DFT results

With r2SCAN+rVV10, we obtain for SnHfPb2O6 (space group P4/mmm, #123) (remark: doubtful: it includes the strain energy of another functional's geometry) an energy of formation of -2.28 eV/atom.
With DFT (PBEsol), we obtain for ZnMg2BN3 (space group P63/mmc, #194) (-0.75% biaxial strain in the (0001) plane) a volume of 11.9 Å³/atom.
Calculations on SnS2 (space group P42/nmc, #137) with B3PW91 yield a computed smallest direct gap of 2.063 eV. Experiment gives SnS2 (CdI2 type (C6), P-3m1) a smallest direct gap of 2.88 eV (direct transition, optical absorption).
With HSE06 hybrid DFT, we obtain for cubic CaSiO3 perovskite (space group Pm-3m, #221) (-2.25% biaxial strain in the (001) plane) a computed smallest direct gap of 7.280 eV, an energy relative to the unstrained cell of 13.12 meV/atom and a mean in-plane stress, positive in tension of -10.39 GPa.
With DFT-LDA, we obtain for CuGeIn2O5 (space group P3m1, #156) a density of states within about 0.2 eV of the Fermi level of 0.364 states/eV per atom.
Calculations on Y2Cu4Sb5 (space group I4/mmm) with HSE06 hybrid DFT yield a computed band gap of 0.00 eV.
Calculations on Ga4B3P7 (space group Imm2, #44) with DFT (PBEsol) yield a computed band gap of 0.47 eV.
Calculations on WC-type NbN (+1.5% shear strain between [1-100] and [0001]) with DFT (PBEsol) yield a density of states within about 0.2 eV of the Fermi level of 0.126 states/eV per atom, an energy relative to the unstrained cell of 1.754 meV/atom and a shear stress of 3.516 GPa.
Calculations on ScAgSe2 (space group P3m1, #156) with DFT (PBEsol) yield an energy of formation of -1.06 eV/atom.
Calculations on CdZnTeSe (space group P4/mmm, #123) with MS-B86bl yield a density of states within about 0.2 eV of the Fermi level of 0.388 states/eV per atom and a mean Fermi velocity of 4.863 10⁵ m/s.
With PET-OMAD-S (machine-learned potential), we obtain for RuZr4N4 (space group I4/m, #87) an energy of formation of -1.50 eV/atom.
Calculations on Co4Y2Si3P (space group P4mm, #99) (-2% uniaxial strain along [110]) with PET-OMat-S (machine-learned potential) yield an energy relative to the unstrained cell of 4.234 meV/atom and a uniaxial stress, positive in tension of -4.907 GPa.
With HSE06+D3, we obtain for HgP2 (space group P63/mmc, #194) (+3% biaxial strain in the (0001) plane) a lattice constant a of 3.345 Å, a lattice constant c of 14.74 Å, a density of 6.105 g/cm³, a mean distance to the nearest neighbour of 2.627 Å, a shortest distance from Hg to its first shell of neighbours of 3.345 Å and a longest distance from Hg to its first shell of neighbours of 3.644 Å.
With DFT (PBEsol), we obtain for Zn2Ga3AlIn2 (space group Immm) a volume of 18.6 Å³/atom.
Calculations on HfTiCoIn (space group P4mm) with PBEsol+DMFT yield a largest lasting moment of a d shell in the paramagnet of 0.434 μB, a largest instantaneous moment of a d shell of 1.648 μB and a mass enhancement of the quasiparticles of 1.368.
With r2SCAN+D3(BJ), we obtain for Nb2Sn3Te10 (space group C2/m) a density of states within about 0.4 eV of the Fermi level of 0.466 states/eV per atom.
Calculations on PtSe2 (space group Pa-3, #205) with HSE06 hybrid DFT (remark: doubtful: it includes the strain energy of another functional's geometry) yield an energy relative to the P21/c structure of 239.1 meV/atom.
With r2SCAN+D3(BJ), we obtain for CIN (space group R3m, #160) a hole mass (harmonic mean over directions) of 2.353 m_e.
With SOGGA11, we obtain for Cd3Pb2SeTe4 (space group I4mm, #107) a density of states within about 0.2 eV of the Fermi level of 0.153 states/eV per atom.
With DD-r2SCANH, we obtain for NaGeBiTe3 (space group P3m1, #156) (+1% uniaxial strain along [0001]) a computed band gap of 1.38 eV.
With r2SCAN meta-GGA, we obtain for Cu3CrLa2P4 (space group P-4m2, #115) (on the lattice of La2CrIr3P4) (remark: doubtful) a density of states within about 0.2 eV of the Fermi level of 0.233 states/eV per atom.
With r2SCAN meta-GGA, we obtain for Mg5SSeTe3 (space group R3m, #160) a mean electron mass of 0.24 m_e.
Calculations on C6H18SSi2 (space group C2/c, #15) with HSE06+D3 yield a mean electron mass of 0.55 m_e.
With optB88-vdW, we obtain for K2MgCl2I2 (space group I4/mmm) (at 0.5 GPa) a volume of 30.7 Å³/atom.